Simulation summary

- SiO2 on Si0.75Ge0.25(110) strained to Si, Si dangling bond (backed by three Si, a centre of the Pb family) near the interface, 1.0 Å into the Si0.75Ge0.25 from interface 1: TASK (remark: one site in one model; the same calculation in HSE06 failed its lab check on Si and SiC) 0/-1 trap level above the Si₀.₇₅Ge₀.₂₅ valence band edge 0.39 eV